DFT results

- Rb2O2H2SeCl4 (space group Cmc21): r2SCAN mean phonon frequency (Rb) 65 cm-1, mean phonon frequency (O) 366 cm-1, mean phonon frequency (H) 1598 cm-1, mean phonon frequency (Se) 195 cm-1, mean phonon frequency (Cl) 132 cm-1
- SrCuInSe3 (space group P21/m): r2SCAN+rVV10 mean phonon frequency (Sr) 106 cm-1, mean phonon frequency (Cu) 123 cm-1, mean phonon frequency (In) 110 cm-1, mean phonon frequency (Se) 134 cm-1
- Sr3Cu2Fe2O5Se2 (space group I4/mmm): r2SCAN mean phonon frequency (Sr) 128 cm-1, mean phonon frequency (Cu) 95 cm-1, mean phonon frequency (Fe) 252 cm-1, mean phonon frequency (O) 365 cm-1, mean phonon frequency (Se) 146 cm-1
- NiAsSe (space group P213): r2SCAN mean phonon frequency (Ni) 196 cm-1, mean phonon frequency (As) 174 cm-1, mean phonon frequency (Se) 167 cm-1
- ZrPN3 (space group C2/c): r2SCAN mean phonon frequency (Zr) 205 cm-1, mean phonon frequency (P) 553 cm-1, mean phonon frequency (N) 601 cm-1
- magnesium sulphide (space group R3m): r2SCAN mean phonon frequency (Mg) 260 cm-1, mean phonon frequency (S) 237 cm-1
- Mg4Te3S (space group Pmm2): r2SCAN+rVV10 mean phonon frequency (Mg) 234 cm-1, mean phonon frequency (Te) 95 cm-1, mean phonon frequency (S) 218 cm-1
- LiSr2ReO6 (space group I4/m): r2SCAN mean phonon frequency (Li) 344 cm-1, mean phonon frequency (Sr) 122 cm-1, mean phonon frequency (Re) 196 cm-1, mean phonon frequency (O) 422 cm-1